Calculated properties

Task: estimate the harmonic transition-state theory on r2SCAN+rVV10//rev-vdW-DF2 result for the reaction Ir(MeCp)(cod)* → Ir(cyclo[CCH2CH2CHCHCH2CH2CH])(MeCp)* + H* on Ir(211) precovered with 7.7 O per nm² (1.82 nm² cell, cod: 1,5-cyclooctadiene) (remark: the same calculation in rev-vdW-DF2 missed its lab check on clean surfaces' barriers; may be too fast, as any rise to the separated fragments isn't counted).
Answer: log10 of the unblocked reaction probability per gas-surface encounter at 300 °C (no blocking by the layer) 0.0

Q: What does harmonic transition-state theory on r2SCAN+rVV10//rev-vdW-DF2 give for the reaction Rh(MeCp)(chd)* → Rh(cyclo[CH2CHCHCHCHCH])(MeCp)* + H* on Rh(111) precovered with 1.3 (MeCp) per nm² (1.57 nm² cell, chd: 1,3-cyclohexadiene) (remark: the same calculation in rev-vdW-DF2 missed its lab check on clean surfaces' barriers; any barrier to entering the layer is left out; the slab's lower magnetic state isn't used; may be too fast, as any rise to the separated fragments isn't counted)?
A: The log10 of the unblocked reaction probability per gas-surface encounter at 300 °C (no blocking by the layer) is 0.0.